Calculated properties

[r²SCAN+rVV10] amorphous HfAl2O5, reaction Hf-O + HF → Hf-F + H-O of one molecule with one Hf-O bond, at one 2.12 Å bond picked as typical, with the attacked Hf bonded to 8 O, and the leaving O to 3 Hf at angles of 90° and 95° to the bond, before the molecule comes (remark: a learned potential made the glass): net atomic charge on the attacked Hf (Bader) = 2.58 e, q_Bader(leaving O) = -1.30 e
[HSE06 on r²SCAN geometries] amorphous InGaZnO4 (cooled at 270 K/ps), O atom (bonded to 2 In, 1 Ga and 1 Zn; 2.72 Å from the defect) at an O vacancy (charge +2; the missing O was bonded to 2 In and 2 Zn; nearest metals In at 2.2 Å, In at 2.4 Å, Zn at 2.7 Å, Zn at 2.9 Å and Zn at 3.1 Å) (remark: such values missed their lab check; a learned potential made the glass): oxygen-17 quadrupolar coupling C_Q = -2.99 MHz
[r²SCAN+rVV10] AlCl3 adsorbed on H-terminated 4H-SiC(000-1), with one H on each top C atom, coverage 1.02 per nm², intact: shortest Al(adsorbate)-H(surface) bond length = 2.14 Å, largest change in Al-Cl bond length on adsorption = 0.013 Å
[ωB97M-V//ωB97X-D3(BJ)] gas-phase dissociative electron attachment e⁻ + Ni(CO)3(CNMe) → Ni(CO)2(CNMe)⁻ + CO, CNMe: methyl isocyanide (remark: not checked against measurements): 0 K thermochemical limit for the reaction = 0.55 eV
[r²SCAN on HSE06 geometries] quartz (SiO2) [P3_221], vacancy–tin complex (V_O–Sn_Si), charge +1, spin 1/2, about C1 symmetry, nucleus: Si with 4 O at 1.58 to 1.81 Å, part of the defect, 4.13 Å from the atom with the most spin (remark: this charge is never the stable one; the isotropic part lacks core polarization): isotropic ²⁹Si hyperfine parameter A_iso = 0.44 MHz, anisotropic part b of the silicon-29 hyperfine interaction (where A∥ = a + 2b) = -0.33 MHz
[RPBE ΔSCF on r²SCAN+rVV10 geometries] bare NiSi(010), in the setting Pnma, whose b is the shortest axis, surface Ni atom (bonded to 4 Si, and to 2 C of the adsorbate; 0.2 Å above the adsorbate-free surface's top heavy atom) beside intact adsorbed aniline, coverage 0.89 per nm² (remark: its lab check passed, but had no case like this; the thin slab distorts; the surface is metastable, as it has a lower form; its calibration, in a metal, may not carry over): Ni 2p3/2 BE (vs. EF, one-point calibration to experiment) = 853.13 eV
[harmonic transition-state theory on r²SCAN+rVV10//rev-vdW-DF2] the reaction Ti(N(CH3)2)2* + H* → Ti(N(CH3)2)* + HN(CH3)2* on Si-terminated C54-TiSi2(111) (remark: the same calculation in rev-vdW-DF2 missed its lab check on barriers; the saddle is only one stage's, and another may be higher; DFT didn't follow the whole path): log10(kf/s⁻¹) at 200 °C, per site at unit coverages = 3.0, log10(kf/s⁻¹) at 300 °C, per site at unit coverages = 4.9, log10(kf/s⁻¹) at 400 °C, per site at unit coverages = 6.3, log₁₀(k_−1/s⁻¹), reverse step, per site with θ = 1 for each reacting adsorbate, T = 300 °C = 5.4
[PBEsol] polar Pca2₁ Hf0.5Zr0.5O2 containing Ca on 3.12% of cation sites together with compensating O-site vacancies on 1.56% of O sites, stress-free, one quasi-random Zr16Hf15CaO63 cell, uniform polarization reversal through the tetragonal structure (remark: not checked against measurements): ΔEsw (switching barrier) = 46.2 meV per formula unit, energy difference between the reversed and initial states at fixed dopant positions = 15.6 meV per formula unit, half the switched polarization along c = 49.5 μC cm⁻²
[RPBE//rev-vdW-DF2] elementary step COOH* + * → COH* + O* on W(110): intrinsic activation energy of the surface step, from the adsorbed reactant = 0.28 eV
[scalar-relativistic MP2] magnesium–yttrium neutral-atom pair in isolation, lowest electronic state found, relative to the separate atoms (remark: not checked against measurements; less sure, as one determinant describes the pair poorly): interaction potential at an internuclear distance of 1.5 Å = 17.41 eV, interaction potential at an internuclear distance of 1.8 Å = 7.236 eV, interaction potential at an internuclear distance of 2 Å = 4.303 eV, interaction potential at an internuclear distance of 2.2 Å = 2.585 eV, interaction potential at an internuclear distance of 2.6 Å = 1.152 eV
[PBEsol] Ba2ZrO4 member of the Ruddlesden-Popper homologous series, (001) film at 0% biaxial strain, space group P42/ncm (remark: not checked against measurements; functionals give different space groups): energy cost of straining the stress-free cell = 0.0 meV per formula unit, mean in-plane stress σ∥ (tension positive) = 0.0 GPa
[ωB97X-D3(BJ)] gaseous GaCl(NEt2)⁻, singlet, anion of: chloro(diethylamido)gallium: E_ZPE = 3.781 eV
[rev-vdW-DF2] CH2CH adsorbed on Al-terminated Al3Ta(110): shortest adsorbate-to-substrate C–Al bond distance = 2.02 Å, longest C–H bond in the adsorbed species = 1.10 Å, intramolecular C–C bond length of the adsorbed species = 1.38 Å
[transition-state theory on rev-vdW-DF2//r²SCAN+rVV10] clean TiN(100) surface, reaction [C6H13S]* + MoO2Cl2 → Cl* + [C6H13S]MoO2Cl at a full inhibitor layer of hexanethiol (bound by HexSH → C6H13S* + ½ H2; 5.6 per nm²), 1.78 nm² cell, gas at 10 Pa (remark: not checked against measurements; from a constrained structure, not a true saddle; its electronic state is in doubt; the top may be a constrained point on the way into the layer; with estimated vibrations): Arrhenius activation energy at 400 °C, relative to the adsorbed state = 2.08 eV, log10 of the rate constant from the adsorbed state in s⁻¹ at 400 °C = -3.6
[BEEF-vdW on rescaled rev-vdW-DF2 geometries] Ni in place of one Pd atom 2.3 Å below the Pd(111) surface (remark: the same calculation in rev-vdW-DF2 missed its lab check on pure metals; magnetic, but relaxed without spin; reference state: magnetic, but relaxed without spin): E_seg (vs. equivalent site 4.5 Å deep, negative when this site is preferred) = -0.03 eV
[HISS] V_O defect decorated with H and F in the vicinity of the a-SiO2-on-a-InGaZnO4 interface (structural model 2), 0.5 Å into the amorphous InGaZnO4 from interface 1 (remark: one site in one model; shallow levels aren't counted; includes a wider rearrangement of the stack): charge state stable throughout the band gap of amorphous InGaZnO4 = 2 e